Computed values

formula & case & functional & remark & average effective coordination number of Ge & average bond length d$_{avg}$ at the Ge site [angstrom] & average Bader charge on the germanium atoms [e] & average change in the vectors between bonded atoms far from any dopant [angstrom] \\
\hline
free-standing (101) slab of tetragonal (P42/nmc) Hf$_{0.5}$Zr$_{0.5}$O$_2$ with 6 cation layers & indexed on a 3.6 × 3.6 × 5.2 Å cell, Hf and Zr in alternate planes, with 2 H2O taken up on each face, doped with 1 Ge for Hf per 45 Å² cell, dopants in the middle layers & r2SCAN+rVV10 & not checked against measurements & 4.0 & 1.809 & 2.46 & 0.06 \\